DFT results

Within r2SCAN+rVV10, bis(cyclopentadienyl)ruthenium adsorbed on a full inhibitor layer of butanethiol (bound by BuSH → C4H9S* + ½ H2; 5.7 per nm²), less one molecule per cell, on bare Ru(0001) (1.57 nm² cell) is found to have a shortest distance from the molecule's H to an inhibitor's H of 2.22 Å, a height of the precursor's Ru above the undisturbed layer's top heavy atom of 1.7 Å and a net Bader charge of the adsorbed molecule of 0.01 e.
Within r2SCAN+rVV10, bis(ethylbenzene)molybdenum adsorbed on a full inhibitor layer of butanal (bound by butanal → C4H7O* + ½ H2; 4.0 per nm²), less one molecule per cell, on bare W(110) surface (cell footprint 1.48 nm²) is found to have a shortest distance from the molecule's H to an inhibitor's H of 2.03 Å, a height of the precursor's Mo above the undisturbed layer's top heavy atom of 1.3 Å and a net Bader charge of the adsorbed molecule of 0.32 e.